Crystal  Symmetry  Case  Theory  Result
TlInAsBr  Fmmm  -  GGA-PBE  d_max from In to its first coordination shell 3.052 angstrom
Cd3In2SiO8  Cm  -2% biaxial strain in the (100) plane  GGA-PBE  d_max from In to its first coordination shell 2.388 angstrom; ε_zz (z normal to the (100) plane) 1.774 %
In4TeSe2S  Fmm2  -1% biaxial strain in the (001) plane  r²SCAN  d_max from In to its first coordination shell 3.557 angstrom; ε_zz (z normal to the (001) plane) 0.830 %
In5Sn  C2/m  -0.75% (010) biaxial strain  GGA-PBEsol  d_max from In to its first coordination shell 3.456 angstrom; ε_zz (z normal to the (010) plane) 0.948 %
ordered In0.8Al0.2P  Imm2  -1.6% (100) biaxial strain  GGA-PBE  d_max from In to its first coordination shell 2.563 angstrom; ε_zz (z normal to the (100) plane) 1.104 %
Cd2InVO6  C2/m  +1% uniaxial strain along [001]  GGA-PBEsol  d_max from In to its first coordination shell 2.193 angstrom; mean transverse normal strain -0.361 %
Y3Sc2InN6  Cm  -2% (001) biaxial strain  GGA-PBEsol  d_max from In to its first coordination shell 2.466 angstrom; ε_zz (z normal to the (001) plane) 1.259 %
YSc3InN5  Cm  uniaxial [010] strain of +1.2%  LDA  d_max from In to its first coordination shell 2.404 angstrom; mean transverse normal strain -0.255 %
In2GaP3  Imm2  -  GGA-PBEsol  d_max from In to its first coordination shell 2.545 angstrom
monoclinic InGaO3  C2/m  +0.8% biaxial strain in the (001) plane  GGA-PBEsol  d_max from In to its first coordination shell 2.260 angstrom; ε_zz (z normal to the (001) plane) -0.544 %
Cu3In2AlO6  C2/m  uniaxial [001] strain of +3%  GGA-PBE  d_max from In to its first coordination shell 2.225 angstrom; mean transverse normal strain -1.246 %
Ag5CuIn2  Pmm2  -  GGA-PBE  d_max from In to its first coordination shell 3.030 angstrom
Ni2InBi  Pmn2_1  +3% (010) biaxial strain  GGA-PBE  d_max from In to its first coordination shell 2.881 angstrom; ε_zz (z normal to the (010) plane) -4.218 %
Ag4Cu3In3  Amm2  at 5 GPa  GGA-PBEsol  d_max from In to its first coordination shell 2.993 angstrom; ΔV/V_0 -5.952 %
AgCdInSb2  Cmc21  -  GGA-PBE  d_max from In to its first coordination shell 3.154 angstrom
In4Te3S  Cmmm  +0.8% biaxial strain in the (001) plane  GGA-PBE  d_max from In to its first coordination shell 3.683 angstrom; ε_zz (z normal to the (001) plane) -0.515 %
Sc2In3AlN6  Amm2  uniaxial [010] strain of +3%  GGA-PBEsol  d_max from In to its first coordination shell 2.431 angstrom; mean transverse normal strain -0.796 %
In2AlPAs2  Cm  at a pressure of 1.5 GPa  LDA  d_max from In to its first coordination shell 2.596 angstrom; ΔV/V_0 -2.036 %
ScCu2InO4  C2/m  +2% (010) biaxial strain  r²SCAN  d_max from In to its first coordination shell 2.240 angstrom; ε_zz (z normal to the (010) plane) -1.661 %
ordered In0.8Ga0.2P  Cm  +3% (010) biaxial strain  LDA  d_max from In to its first coordination shell 2.589 angstrom; ε_zz (z normal to the (010) plane) -1.835 %
In2Ga3AlN6  Cm  +1.5% (100) biaxial strain  GGA-PBEsol  d_max from In to its first coordination shell 2.182 angstrom; ε_zz (z normal to the (100) plane) -0.736 %
ordered In0.5Ga0.5P0.25Sb0.75  Amm2  +1.6% (001) biaxial strain  GGA-PBEsol  d_max from In to its first coordination shell 2.837 angstrom; ε_zz (z normal to the (001) plane) -1.706 %
InGa3N2As2  Pm  -0.5% uniaxial strain along [010]  GGA-PBE  d_max from In to its first coordination shell 2.665 angstrom; mean transverse normal strain 0.134 %
InSn5  F222  -1% biaxial strain in the (001) plane  GGA-PBE  d_max from In to its first coordination shell 3.195 angstrom; ε_zz (z normal to the (001) plane) 0.880 %
ordered In0.5Ga0.25Al0.25As  Pmm2  -0.8% (100) biaxial strain  GGA-PBEsol  d_max from In to its first coordination shell 2.606 angstrom; ε_zz (z normal to the (100) plane) 0.561 %
KInOSe  Pmm2  -  GGA-PBEsol  d_max from In to its first coordination shell 2.125 angstrom
Ni2InSb  P2_1  at a pressure of 16 GPa  GGA-PBE  d_max from In to its first coordination shell 3.117 angstrom; ΔV/V_0 -11.46 %
In2Ga3AlSb6  Pmm2  -1.2% biaxial strain in the (100) plane  GGA-PBEsol  d_max from In to its first coordination shell 2.786 angstrom; ε_zz (z normal to the (100) plane) 0.940 %
thortveitite-type In2Ge2O7  -  uniaxial [001] strain of -0.5%  GGA-PBEsol  d_max from In to its first coordination shell 2.212 angstrom; mean transverse normal strain 0.173 %
In2VPO8  Amm2  +2.4% (001) biaxial strain  r²SCAN  d_max from In to its first coordination shell 2.313 angstrom; ε_zz (z normal to the (001) plane) -2.101 %
InCu7O4  C2/m  -0.5% uniaxial strain along [001]  GGA-PBE  d_max from In to its first coordination shell 2.536 angstrom; mean transverse normal strain 0.243 %
In3GaP4  Pmm2  +3% biaxial strain in the (001) plane  GGA-PBEsol  d_max from In to its first coordination shell 2.585 angstrom; ε_zz (z normal to the (001) plane) -3.271 %